Formula  Space group  Case  Functional  Result
Ba2CaCuMo2F14  C2/c  -  r2SCAN+U  n(Ba 5p) per atom summed over filled states 6.0; Ba 5p-band center vs. VBM (occupied states) -11.26 eV; n(Cu 3d) per atom summed over filled states 9.1; Cu 3d-band center vs. VBM (occupied states) -2.14 eV; n(Mo 4d) per atom summed over filled states 3.9; Mo 4d-band center vs. VBM (occupied states) -2.51 eV
ScRhIn  Pnma  -  r²SCAN  ρ × λ (worst axis) 41.6 ×10⁻¹⁶ Ω m²
Na3MnOS3  Cmc2_1  -  r²SCAN  effective density of states in the valence band at 300 K 1.9e+20 cm⁻³; energy separation to the next valence band of the same spin 0.00 eV; E_VBM − E_VBM(opposite spin) 0.28 eV
GdYPt4Sn2  P-6m2  gadolinium-155 Mössbauer spectra  r²SCAN  Gd isomer shift relative to the SmPd3 source 0.37 mm/s; eQV_zz(Gd) -3.35 mm/s; zz component of the Gd electric-field-gradient tensor in its principal axis system -7.61 ×10²¹ V/m²; asymmetry parameter η of the Gd EFG tensor 0.00